Computed values

formula & system & method & remark & substitution energy (In taken from gaseous InH3 minus 3/2 H2, Ti returned to solid Ti) [eV] & segregation energy (from the like site 4.6 Å deep, negative if this site is favored) [eV] \\
\hline
one substitutional indium atom on the titanium sublattice 0.6 Å beneath the Si/Ti-terminated (131) facet of TiSi2 in the C54 structure & shortest axis a, longest axis c, indium relaxes out of the lattice site & rev-vdW-DF2 & this method missed its lab check on pure metals & 0.17 & -1.50 \\